At the PBEsol on rescaled r2SCAN geometries level, C trapped at a vacancy of Al in RhAl [Pm-3m] (C next to 1 Al and 4 Rh, including the vacancy's formation, C taken from diamond, removed Al referred to the pure element) (remark: not checked against measurements) shows an E_sol (no ZPE) of 5.78 eV.